Within transition-state theory on HSE06-D3(BJ)//r2SCAN+rVV10, the etch step (*O)3SiH + H2O(g) → (*O)2SiH(OH) + *OH (H2O breaking the Si-O back bond) on α-cristobalite SiO2 (101) slab, Si-H coverage 4.9 nm⁻² (lateral cell size: 1.63 nm²) (remark: r2SCAN+rVV10 missed its lab check on barriers) is found to have a log10 of the elementary-step rate per free surface site in s⁻¹ from the gas at p = 1 Torr and T = 25 °C of -19.0, a log10 of the elementary-step rate per free surface site in s⁻¹ from the gas at p = 1 Torr and T = 250 °C of -9.9, a log10 of the elementary-step rate per free surface site in s⁻¹ from the gas at p = 1 Torr and T = 600 °C of -4.9, a log base 10 of the per-second reaction rate constant of the adsorbed species at 25 °C of -12.3 and a log base 10 of the per-second reaction rate constant of the adsorbed species at 250 °C of -2.1.
The etch step (*Ge)2(*GeH)GeH + NF2(g) → (*Ge)2(*GeH)Ge• + NHF2(g) (NF2• taking H) on (2×1)-reconstructed Ge(100) surface with each dimer atom capped by a single H (lateral cell size: 1.28 nm²) was studied in transition-state theory on HSE06-D3(BJ)//r2SCAN+rVV10 (remark: this method missed its lab check on barriers; semilocal DFT tends to lower or remove radicals' barriers), where its log10 of the elementary-step rate per free surface site in s⁻¹ from the gas at p = 1 Torr and T = 25 °C equals -1.9, its log10 of the elementary-step rate per free surface site in s⁻¹ from the gas at p = 1 Torr and T = 250 °C equals 0.0, its log10 of the elementary-step rate per free surface site in s⁻¹ from the gas at p = 1 Torr and T = 600 °C equals 1.3 and its log base 10 of the per-second reaction rate constant of the adsorbed species at 25 °C equals 6.4.